Q: What does DFT-PBEsol give for PdMn8 (#139)?
A: The second-order elastic constant C33 is 415.5 GPa, the second-order elastic constant C44 is 189.4 GPa, the Poisson's ratio (Hill) is 0.288, the longitudinal sound velocity vl (polycrystalline) is 7.131 km s⁻¹, the isotropic aggregate VS is 3.890 km s⁻¹ and the ΘD (elastic) is 583.3 K.

Task: estimate the DFT-HSE06 result for Ru2AgGa4 (I4/mmm).
Answer: second-order elastic constant C33 261.3 GPa, second-order elastic constant C44 78.85 GPa and Poisson's ratio (Hill) 0.345

Task: estimate the DFT-PBEsol result for BaSr3Zn2 (#99).
Answer: second-order elastic constant C33 30.86 GPa, second-order elastic constant C44 12.61 GPa, direction-averaged Drude plasma frequency 3.286 eV, ab-plane unscreened plasma frequency 3.541 eV, unscreened plasma frequency along c 2.705 eV and directionally averaged resistivity–mean free path product 20.19 10⁻¹⁶ Ω m²

Q: What does DFT-HSE06 give for Mo8Al3B (#89)?
A: The second-order elastic constant C33 is 366.1 GPa, the second-order elastic constant C44 is 129.8 GPa, the Poisson's ratio (Hill) is 0.284, the longitudinal sound velocity vl (polycrystalline) is 6.788 km s⁻¹, the isotropic aggregate VS is 3.727 km s⁻¹ and the ΘD (elastic) is 509.5 K.

Q: What does DFT-PBEsol give for Ta2Zr5 (#139)?
A: The second-order elastic constant C33 is 115.8 GPa, the second-order elastic constant C44 is 49.02 GPa, the Poisson's ratio (Hill) is 0.360, the longitudinal sound velocity vl (polycrystalline) is 4.072 km s⁻¹, the isotropic aggregate VS is 1.903 km s⁻¹ and the ΘD (elastic) is 231.6 K.

Q: What does DFT-PBEsol give for BaCaZn (#123)?
A: The second-order elastic constant C33 is 29.48 GPa, the second-order elastic constant C44 is 13.24 GPa, the direction-averaged Drude plasma frequency is 3.730 eV, the ab-plane unscreened plasma frequency is 4.013 eV, the unscreened plasma frequency along c is 3.087 eV and the directionally averaged resistivity–mean free path product is 17.15 10⁻¹⁶ Ω m².

Task: estimate the DFT-HSE06 result for Zr2AuAl3 (#166).
Answer: second-order elastic constant C33 267.8 GPa, second-order elastic constant C44 83.06 GPa, Poisson's ratio (Hill) 0.225, longitudinal sound velocity vl (polycrystalline) 5.914 km s⁻¹, isotropic aggregate VS 3.523 km s⁻¹ and ΘD (elastic) 446.1 K

Q: What does DFT-PBEsol give for YAg2Si2 (#139)?
A: The second-order elastic constant C33 is 197.1 GPa, the second-order elastic constant C44 is 72.58 GPa, the Poisson's ratio (Hill) is 0.273, the longitudinal sound velocity vl (polycrystalline) is 5.386 km s⁻¹, the isotropic aggregate VS is 3.008 km s⁻¹ and the ΘD (elastic) is 381.4 K.

Q: What does DFT-PBEsol give for Sn2GeSi (#160)?
A: The second-order elastic constant C33 is 110.5 GPa, the second-order elastic constant C44 is 27.84 GPa, the Poisson's ratio (Hill) is 0.267, the Vickers hardness HV from an empirical formula is 4.568 GPa, the longitudinal sound velocity vl (polycrystalline) is 4.346 km s⁻¹ and the isotropic aggregate VS is 2.449 km s⁻¹.

Q: What does DFT-PBEsol give for Zn6S3Se2Te (#115)?
A: The second-order elastic constant C33 is 91.65 GPa, the second-order elastic constant C44 is 40.19 GPa, the Poisson's ratio (Hill) is 0.307, the longitudinal sound velocity vl (polycrystalline) is 4.668 km s⁻¹, the isotropic aggregate VS is 2.464 km s⁻¹ and the ΘD (elastic) is 294.6 K.

Q: What does DFT-PBEsol give for CaCo2SiSb (I4mm)?
A: The second-order elastic constant C33 is 138.6 GPa, the second-order elastic constant C44 is 69.19 GPa, the Poisson's ratio (Hill) is 0.258, the longitudinal sound velocity vl (polycrystalline) is 5.407 km s⁻¹, the isotropic aggregate VS is 3.089 km s⁻¹ and the ΘD (elastic) is 400.0 K.

Task: estimate the DFT-PBEsol result for Ta4Si2CN (#164).
Answer: second-order elastic constant C33 359.1 GPa, second-order elastic constant C44 202.5 GPa, Poisson's ratio (Hill) 0.313, longitudinal sound velocity vl (polycrystalline) 5.513 km s⁻¹, isotropic aggregate VS 2.877 km s⁻¹ and ΘD (elastic) 403.3 K

Q: What does WC give for Li5Pt (#123)?
A: The second-order elastic constant C33 is 25.91 GPa, the second-order elastic constant C44 is 20.02 GPa and the Poisson's ratio (Hill) is 0.276.

Task: estimate the DFT-PBEsol result for Ti2ZrNi4Sb4 (I-42m).
Answer: second-order elastic constant C33 200.8 GPa, second-order elastic constant C44 63.94 GPa, highest phonon frequency at q = 0 for the cell used in the calculation 278.4 cm-1, Poisson's ratio (Hill) 0.276, longitudinal sound velocity vl (polycrystalline) 5.369 km s⁻¹ and isotropic aggregate VS 2.988 km s⁻¹

Task: estimate the DFT-PBEsol result for ScAgO (P4/nmm).
Answer: second-order elastic constant C33 111.0 GPa, second-order elastic constant C44 16.63 GPa, Poisson's ratio (Hill) 0.335, longitudinal sound velocity vl (polycrystalline) 4.654 km s⁻¹, isotropic aggregate VS 2.320 km s⁻¹ and ΘD (elastic) 312.1 K

Task: estimate the DFT-PBEsol result for Y2InAlN4 (P3m1).
Answer: second-order elastic constant C33 155.9 GPa, second-order elastic constant C44 40.33 GPa, Poisson's ratio (Hill) 0.365, longitudinal sound velocity vl (polycrystalline) 5.963 km s⁻¹, isotropic aggregate VS 2.749 km s⁻¹ and ΘD (elastic) 370.9 K